First-principles data

With DD-RSH-CAM, we obtain for a Co atom occupying a Zn lattice site in Zn₂SnO₄ (zinc orthostannate) (P4₁22) (on the 4a site with 6 O neighbours at a mean 2.13 Å) (remark: this charge state isn't settled) a nearest-neighbour Co–O distance, charge state +2 of 1.93 Å, a distance of the Co atom from the lattice site, charge +2 of 0.15 Å, a nearest-neighbour Co–O distance, charge state +1 of 1.97 Å, a distance of the Co atom from the lattice site, charge +1 of 0.06 Å, a nearest-neighbour Co–O distance, charge state 0 of 2.08 Å and a distance of the Co atom from the lattice site, charge 0 of 0.05 Å.